Calculated properties

Within RPBE at r2SCAN's lattice, the H(i)-V(C) complex in 3C-SiC (3C polytype, charge +1, Cs but nearly C2v symmetry) is found to have a shortest H–Si bond length at the defect (90-site supercell, single k-point) of 1.619 Å.